Within DFT-r2SCAN, a Mo atom occupying a Cr lattice site (Mo_{Cr}) in VCr2Mn3 (space group P4/mmm) (1 out of 8) is found to have a unit cell dimension a of 2.829 angstrom, a c-axis length of 8.501 angstrom, a doped-site bond distance d_avg, averaged over the 8 nearest neighbours of 2.495 angstrom and a relative change in mean atomic volume of 1.783 %.
A Li atom occupying a Ni lattice site (Li_{Ni}) in Pt3NiCuAl3 (space group R3) (1 out of 4) was studied in DFT-r2SCAN, where its unit cell dimension a equals 6.781 angstrom, its c-axis length equals 8.406 angstrom, its doped-site bond distance d_avg, averaged over the 13 nearest neighbours equals 2.776 angstrom and its relative change in mean atomic volume equals 0.864 %.
Within r²SCAN+D3(BJ), Mo2Se3Te (space group Pm) is found to have a unit cell dimension a of 6.094 angstrom, a cell parameter along the b axis of 3.319 angstrom and a c-axis length of 6.625 angstrom.
Ga7As6Sb (space group Imm2) was studied in DFT-r2SCAN, where its unit cell dimension a equals 4.059 angstrom, its cell parameter along the b axis equals 28.39 angstrom and its c-axis length equals 5.725 angstrom.
Within DFT-r2SCAN, an Ir atom occupying a Si lattice site (Ir_{Si}) in TaSi2 (space group P3_212) (1 out of 18) is found to have a unit cell dimension a of 4.781 angstrom, a c-axis length of 6.618 angstrom, a doped-site bond distance d_avg, averaged over the 14 nearest neighbours of 2.844 angstrom and a relative change in mean atomic volume of 1.110 %.
AgCu2SbS4 (space group I-42m) was studied in DFT-r2SCAN, where its unit cell dimension a equals 5.578 angstrom and its c-axis length equals 10.71 angstrom.
Within DFT-r2SCAN, a Cr atom occupying a Mo lattice site (Cr_{Mo}) (site 4 of 5) in TiNbMo5 (space group Fmm2) (doped with 20% chromium) is found to have a unit cell dimension a of 3.138 angstrom, a cell parameter along the b axis of 4.488 angstrom, a c-axis length of 30.80 angstrom, a doped-site bond distance d_avg, averaged over the 8 nearest neighbours of 2.639 angstrom and a relative change in mean atomic volume of -3.521 %.
A Si atom occupying a P lattice site (Si_{P}) (site 2 of 6) in Ga2B2P3Sb (space group P1) (1 out of 12) was studied in DFT-r2SCAN, where its unit cell dimension a equals 3.588 angstrom, its cell parameter along the b axis equals 8.378 angstrom, its c-axis length equals 9.639 angstrom, its mean nearest-neighbor distance dNN of the dopant site equals 2.007 angstrom and its relative change in mean atomic volume equals 0.160 %.
Within DFT-r2SCAN, Rb2MoBr5I (space group I4mm) is found to have a unit cell dimension a of 7.466 angstrom and a c-axis length of 11.31 angstrom.
Within DFT-HSE06, LiScIrSb (space group F-43m) is found to have a unit cell dimension a of 6.392 angstrom.
Within DFT-r2SCAN, Ga2Al4As5Sb (space group Cm) is found to have a unit cell dimension a of 13.49 angstrom, a cell parameter along the b axis of 4.074 angstrom and a c-axis length of 11.51 angstrom.
Within DFT-r2SCAN, a P atom occupying a N lattice site (P_{N}) in V3AsN (space group Cmcm) (1 out of 6) is found to have a unit cell dimension a of 3.201 angstrom, a cell parameter along the b axis of 10.10 angstrom, a c-axis length of 7.584 angstrom, a doped-site bond distance d_avg, averaged over the 6 nearest neighbours of 2.239 angstrom and a relative change in mean atomic volume of 3.553 %.